| Formula | Space group | System | measured | Theory | Remark | Result |
|---|---|---|---|---|---|---|
| Mg4In2N | I4_1/amd, tetragonal | neutral nitrogen vacancy, 28-atom supercell, elemental reference states | - | HSE | doubtful: it includes the strain energy of another functional's geometry | ΔE_f 2.00 eV |
| LuPd2Si (100) surface | Pnma, orthorhombic | slab thickness = 3.6 Å | - | GGA-PBEsol | - | surface energy γ 1.81 J/m^2 |
| NaTl2CrCl6 | P-3m1 | (10-10) surface, 11.9 Å film | - | r2SCAN+rVV10 | doubtful: it includes the strain energy of another functional's geometry | surface energy γ 0.16 J/m^2 |
| Sr2Zn3O5 | Immm, orthorhombic | - | - | vdW-DF3-opt1 | - | hole effective mass (harmonic mean over directions) 1.247 m0 |
| VSi2 | I4/mmm, tetragonal | neutral vanadium-on-silicon antisite, 27-atom supercell, V-rich conditions | - | optB88-vdW | doubtful: it includes the strain energy of another functional's geometry | ΔE_f 0.35 eV |
| Hf3Cu2Al7 | R-3m, rhombohedral | - | - | BEEF-vdW | - | DOS near E_F (about ±0.4 eV) 0.362 states/eV per atom |
| MnB | I41/amd | Ti substituting for Mn, 1 in 16 | - | PBEsol+DMFT | - | largest long-lived d-shell local moment in the paramagnetic state 1.386 Bohr magnetons; maximum short-time (τ = 0) d-shell moment 2.291 Bohr magnetons |
| AlB2-type YB2 (10-11) surface | - | slab thickness = 11.4 Å | - | SG4 | - | DOS near E_F (about ±0.2 eV) 0.377 states/eV per atom |
| Cs2CuAuCl6 (100) surface | I4/mmm, tetragonal | slab thickness = 14.2 Å | - | HSE | - | theoretical minimum vertical band gap 1.686 eV |
| kesterite Cu2ZnSnSe4 | - | - | band gap = 1.05 eV (kesterite, direct, at zone centre, diffuse reflectance and transmission) | HSE | doubtful | theoretical maximum gap around the Fermi energy 0.824 eV |
| Ti4BTe2 | I4/m | neutral Te vacancy, 28-atom cell | - | HSE | - | DOS near E_F (about ±0.4 eV) 0.538 states/eV per atom |
| ScAg8 (110) surface | I4/mmm, tetragonal | slab thickness = 6.1 Å | - | HSE | doubtful: it includes the strain energy of another functional's geometry | surface energy γ 0.78 J/m^2 |
| 8H-SiC | - | - | band gap = 2.86 eV (8H, indirect, exciton gap) | DD-r2SCANH | - | theoretical maximum gap around the Fermi energy 3.066 eV; theoretical occupied-unoccupied gap 3.066 eV |
| TaNbSnO6 | Cm, monoclinic | - | - | r²SCAN | doubtful | hole effective mass (harmonic mean over directions) 2.057 m0 |
| Ga7AlAs7Sb | R3m, rhombohedral | neutral gallium vacancy (site 7 of 7), 48-atom supercell, elemental reference states | - | PET-OMat-S (machine-learned potential) | - | ΔE_f 2.84 eV |
| KAsF6 | C2/m | (001) surface, 4.2 Å film | - | HSE | - | surface energy γ 0.04 J/m^2 |
| NbCoSi | P4/nmm | (001) surface, 6.2 Å film | - | MACE-MPA-0 (machine-learned potential) | - | surface energy γ 2.34 J/m^2 |
| Hf3SnS8 | P2/m, monoclinic | lanthanum-for-hafnium substitution (site 1 of 2), site fraction 1/6 | - | r2SCANh | doubtful | total spin magnetic moment of the cell 0.500 Bohr magnetons; largest atomic spin magnetic moment 0.174 Bohr magnetons |
| Ag2PdO2 | C2/m, monoclinic | - | - | HSE | - | theoretical minimum vertical band gap 1.930 eV |
| LaAsS (010) surface | Pnma, orthorhombic | slab thickness = 9.8 Å | - | r²SCAN | - | mean nearest-neighbor separation 2.776 Å; film thickness measured between the outermost atomic centers 8.017 Å; minimum nearest-neighbour distance 2.658 Å |
| Sc2Ir3Ga | P-3m1, trigonal | indium-for-gallium substitution, site fraction 1/6 | - | GGA-PBEsol | doubtful | DOS near E_F (about ±0.4 eV) 0.227 states/eV per atom |
| Tl2MnGeCl6 | R-3, rhombohedral | - | - | HSE | not the ground state | magnetic moment 0.50 μB per atom |
| Y5ZrN6 | C2/m | B substituting for N (site 1 of 2), 1 in 18 | - | r²SCAN | - | a-axis length 5.955 Å; b-axis length 10.30 Å; unit-cell parameter c 5.949 Å; ⟨d⟩ from the doped site to its 6 NNs 2.466 Å; volume change per atom 1.666 % |
| Ga3AlN2As2 | Cm | (010) surface, 5.3 Å film | - | HSE | - | theoretical band-gap energy 1.44 eV |